Calculations on the step along [011] on the Al-ended (100) surface of cubic RuAl (space group Pm-3m) (vicinal (3 -1 1), 6.3 Å terraces, step height one layer, no reconstruction, stoichiometric, lowest-energy PBEsol edge termination at mid-range μ, minimum edge CN = 6 on Al) with LDA on rescaled PBEsol geometries (remark: the same calculation in r2SCAN+rVV10 missed its lab check) yield an energy to form one repeat length of step edge of 1357 meV and an E_step per unit length of 324.0 meV/Å.